First-principles data

Crystal, System, Method, Closest-contact distance between adsorbate H and surface C atoms not bonded to each other [Å], Largest Δr(Co–C) upon adsorption [Å], Largest adsorption-induced change in C-C bond length [Å]
CoCp(CO)2 adsorbed on a free sheet of graphene, "coverage 0.77 per nm², intact", r2SCAN+rVV10, 2.81, 0.030, 0.016